PBEsol run on α-cristobalite SiO2(101) surface with 4.9 single silanol groups per nm², band of the Si-O stretch of OH bonded to Hf and Si (mixed with the Si-O stretch of OH bonded to Ga and Si; one mode per cell) at the reacting site after the step Ga-O-H* + HfCl4 → Ga-O-HfCl3* + HCl (earlier: GaMe3 binds at O-H and loses Me as CH4, then H2O replaces the grafted group's Me with OH, releasing CH4 (twice)), 1.6 nm² surface cell (remark: not checked against measurements; another conformer than in r2SCAN+rVV10; the product may have lower forms; rough, from few k-points) finished: IR intensity per cell summed over both in-plane directions = 24 km/mol